Computed values

With r²SCAN, we obtain for the (102) surface of BaBi2Nb2O9 in I4/mmm (ending in NbO3 over Bi) a surface energy σ of 1.35 J/m².
With r²SCAN, we obtain for the (001) surface of Ba5Sr4In4 in I4/m (ending in Ba5Sr4In4 over Ba5Sr4In4) a surface energy σ of 0.44 J/m².
With r²SCAN, we obtain for the Au2 Ba1 P4 (012) surface in Fddd (terminated by Au over P) a work function of 4.55 eV.
Calculations on the (001) surface of Sc8Te3 in C2/m (ending in half a plane of Te over 2 Sc) with r²SCAN yield a work function of 3.65 eV.